Computed values

Q: What does r²SCAN give for γ-FeTiH$_2$ (space group Cmmm)?
A: The volumetric mass density is 5.72 g/cm^3, the formation energy with respect to competing phases is 161 meV per atom, the crystal binding energy relative to isolated atoms is 3.75 eV atom⁻¹ and the D(E$_F$) is 0.39 per eV per atom.
In experiments on FeTiH2 (phase not stated), the density is 5.47 g/cm³.

Task: estimate the r²SCAN result for ScLuSrO$_4$ (space group Cmc2$_1$).
Answer: volumetric mass density 6.62 g/cm^3, formation energy with respect to competing phases 39 meV per atom and crystal binding energy relative to isolated atoms 6.68 eV atom⁻¹

Task: estimate the r2SCAN+rVV10 result for NiBi6Br (space group Cm) (no spin).
Answer: volumetric mass density 9.23 g/cm^3, crystal binding energy relative to isolated atoms 2.81 eV atom⁻¹ and D(E$_F$) 0.269 per eV per atom

Task: estimate the r²SCAN result for SrGeS$_2$ (space group P2$_1$/m).
Answer: volumetric mass density 3.19 g/cm^3 and formation energy with respect to competing phases 40 meV per atom

Q: What does r²SCAN give for HfYF$_7$ (space group P2$_1$)?
A: The volumetric mass density is 4.81 g/cm^3, the formation energy with respect to competing phases is 14 meV per atom and the crystal binding energy relative to isolated atoms is 6.09 eV atom⁻¹.

Task: estimate the r2SCAN+rVV10 result for La4OTe4 (space group P-43m).
Answer: volumetric mass density 6.55 g/cm^3, formation energy with respect to competing phases 61 meV per atom, crystal binding energy relative to isolated atoms 5.52 eV atom⁻¹ and D(E$_F$) 0.41 per eV per atom

Task: estimate the r²SCAN result for Ti$_5$Cs$_2$O$_{11}$ (space group C2/m).
Answer: volumetric mass density 4.20 g/cm^3, formation energy with respect to competing phases -3 meV per atom and crystal binding energy relative to isolated atoms 6.25 eV atom⁻¹

Q: What does r²SCAN give for Pd$_2$SrP$_2$ (space group I4/mmm)?
A: The volumetric mass density is 6.78 g/cm^3 and the D(E$_F$) is 0.36 per eV per atom.

Q: What does r2SCAN+rVV10 give for BiRhTh (space group Pnma)?
A: The volumetric mass density is 11.93 g/cm^3, the formation energy with respect to competing phases is 143 meV per atom and the crystal binding energy relative to isolated atoms is 5.72 eV atom⁻¹.

Task: estimate the r²SCAN result for ZnHfB$_2$O$_6$ (space group R$\bar{3}$).
Answer: volumetric mass density 6.11 g/cm^3, formation energy with respect to competing phases 37 meV per atom and crystal binding energy relative to isolated atoms 6.48 eV atom⁻¹

Task: estimate the r²SCAN result for Be$_2$Mg$_2$As$_3$ (space group R$\bar{3}$m).
Answer: volumetric mass density 4.01 g/cm^3, formation energy with respect to competing phases 75 meV per atom, crystal binding energy relative to isolated atoms 3.24 eV atom⁻¹ and D(E$_F$) 0.22 per eV per atom

Task: estimate the r²SCAN result for Be$_4$YLaC$_4$ (space group P4/mmm).
Answer: volumetric mass density 5.12 g/cm^3, crystal binding energy relative to isolated atoms 5.58 eV atom⁻¹ and D(E$_F$) 0.259 per eV per atom